Calculations on polar orthorhombic (Pca21) ZrO2 with Se on 6.25% of the anion sites (stress-free, Zr32O60Se4 cell, lowest unconstrained path found for polarization reversal in 32 formula units) with r2SCAN+rVV10 yield a volume per cation site (at the transition state) of 35.51 Å³ and a theoretical band gap (at the transition state) of 2.50 eV.
With r2SCAN+rVV10, we obtain for Pca2₁ ZrO₂ with 12.5% Ce on the cation sites (-2% biaxially strained (001) film, disorder represented by a single Zr₂₈Ce₄O₆₄ SQS, concerted polarization flip along the tetragonal pathway) a volume per cation site (at the transition state) of 33.94 Å³ and a theoretical band gap (at the transition state) of 2.55 eV.
Calculations on La+P co-substituted HfO₂ with the tetragonal P42/nmc structure (cation-site fractions: 6.25% La, 6.25% P) (zero external stress, random alloy modelled by one Hf₂₈La₂P₂O₆₄ SQS) with r2SCAN+rVV10 (remark: the tetragonal cell is distorted, and is tetragonal only on average) yield a volume per cation site of 33.75 Å³.
With r2SCAN+rVV10, we obtain for Se-for-anion substituted Pca21 Hf₀.₅Zr₀.₅O₂, 3.12% of the anion sites (no applied stress, Hf₁₆Zr₁₆O₆₂Se₂ quasirandom supercell (one configuration), homogeneous reversal via polar-spacer layer interchange) a volume per cation site (at the transition state) of 36.84 Å³ and a theoretical band gap (at the transition state) of 2.68 eV.
Calculations on polar orthorhombic (Pca21) Hf0.5Zr0.5O2 with Zn on 3.12% of the cation sites and compensating vacancies on 1.56% of the O sites ((111) film at +2% biaxial strain, one quasi-random Zr16Hf15ZnO63 cell, uniform polarization reversal with the polar and spacer layers swapping roles) with r2SCAN+rVV10 (remark: another path to the same state is lower) yield a volume per cation site (at the transition state) of 35.82 Å³ and a theoretical band gap (at the transition state) of 4.01 eV.
Calculations on N,F-codoped polar orthorhombic Hf₀.₅Zr₀.₅O₂ (Pca2_1) with N on 1.56% and F on 1.56% of the anion sites (zero external stress, single Hf₁₆Zr₁₆O₆₂NF SQS cell, concerted ferroelectric switching by O migration across the cation layers via Pbcm) with r2SCAN+rVV10 yield a volume per cation site (at the transition state) of 32.82 Å³ and a theoretical band gap (at the transition state) of 4.24 eV.
With r2SCAN+rVV10, we obtain for layered hexagonal AlN co-doped with 4.17 cat% Li and 4.17 cat% P, held flat (zero external stress, random alloy modelled by one Al₄₄Li₂P₂N₄₈ SQS) a volume per cation site of 19.27 Å³ and a c/a ratio of 1.258.
Calculations on polar orthorhombic (Pca21) Hf0.5Zr0.5O2 with Sc on 12.5% of the cation sites and compensating vacancies on 3.12% of the O sites (clamped to the polar phase's (111) plane at -2% biaxial strain, in its own lowest orientation, one quasi-random Hf14Zr14Sc4O62 cell) with r2SCAN+rVV10 (remark: the best-oriented polar phase is strongly distorted) yield a volume per cation site of 32.82 Å³ and a mean in-plane stress (positive if tensile) of -5.8 GPa.